Formula & Space group & Theory & net magnetization [μB/atom] \\
\hline
HfV$_{2}$O$_{6}$ & C2/m & r²SCAN+U & 0.00 \\
KZnAs & P-6m2 & DFT-r2SCAN & 0.00 \\